First-principles data

rev-vdW-DF2//r2SCAN+rVV10 run on OH-terminated amorphous SiO2 (4.1 OH nm⁻²), bis(cyclopentadienyl)dihydridomolybdenum adsorbed on a full inhibitor layer of bis(dimethylamino)dimethylsilane (bound by SiMe2(NMe2)2 + H* → SiC4H12N* + C2H7N; 2.1 per nm²), less one molecule per cell,, 1.45 nm² cell (remark: not checked against measurements; one patch of a glass that a learned potential made; the reference layer relaxed to a lower form; the slab has a lower form) finished: energy of molecular adsorption, with negative values meaning bound = -0.68 eV
rev-vdW-DF2//r2SCAN+rVV10 run on bare Ru(0001), HfCl4 adsorbed on a full inhibitor layer of hexanethiol (bound by HexSH → C6H13S* + ½ H2; 5.7 per nm²), 1.57 nm² cell (remark: not checked against measurements) finished: energy of molecular adsorption, with negative values meaning bound = -0.25 eV
optB88-vdW//r2SCAN+rVV10 run on OH-terminated amorphous HfO2 (6.7 OH nm⁻²), (cyclopentadienyl)tris(dimethylamido)hafnium adsorbed on a full inhibitor layer of hexanethiol (bound by HexSH + OH* → C6H13S* + H2O; 4.2 per nm²), less one molecule per cell,, 1.19 nm² cell (remark: not checked against measurements; one patch of a glass that a learned potential made; the reference layer relaxed to a lower form) finished: energy of molecular adsorption, with negative values meaning bound = -1.26 eV
rev-vdW-DF2//r2SCAN+rVV10 run on a-Si3N4 (4.3 NH2/nm², 4.3 NH/nm²) after the reaction N-H* + WCl5 → N-WCl4* + HCl, H2 adsorbed, 1.16 nm² cell (remark: not checked against measurements; one patch of a glass that a learned potential made; the slab has a lower form) finished: energy of molecular adsorption, with negative values meaning bound = -0.04 eV
rev-vdW-DF2//r2SCAN+rVV10 run on clean (110) facet of W, MoOF4 adsorbed on a full inhibitor layer of aniline (bound by aniline → C6H6N* + ½ H2; 2.0 per nm²), less one molecule per cell,, 1.48 nm² cell (remark: not checked against measurements) finished: energy of molecular adsorption, with negative values meaning bound = -4.12 eV